Calculated properties

## gaseous Mo(N(CH3)2)3(NH2NH)
ωB97M-V//ωB97X-D3(BJ) results
ΔE(singlet → triplet): 28.8 kJ/mol

## gaseous Rh(SiHCl2)Cl2
r2SCAN-D4//ωB97X-D3(BJ) results
remark: a ground state's spin is unsure
ΔE(singlet → triplet): -14.9 kJ/mol

## gaseous Ru(tmm)Cl2(CO)2, tmm: trimethylenemethane
ωB97M-V//ωB97X-D3(BJ) results
remark: a species has a lower, rearranged form
ΔE(singlet → triplet): 77.3 kJ/mol